Crystal & Symmetry & System & Functional & Result \\
\hline
ferroelectric orthorhombic hafnium oxide & - & silicon on the hafnium site complexed with the oxygen vacancy, C1-symmetric defect at the 4-fold O site, q = +1 & PBEsol at r²SCAN's lattice & average distance between the defect Si atom and 3 neighboring O atoms 1.785 Å \\
HZO & Pc & silicon on the hafnium site complexed with silicon on the hafnium site, polar orthorhombic polymorph, Hf/Zr ordered in alternate (001) layers, net charge 0, local symmetry C1 & HSE06 at r²SCAN's lattice & mean distance from Si to 3 O neighbours for the defect's Si with the shorter distance to its nearest O, 96-site cell, one k-point 1.723 Å; mean silicon–oxygen neighbour distance (3 neighbours), defect's Si lying farther from its nearest O, 96-site cell, single-k-point sampling 1.732 Å \\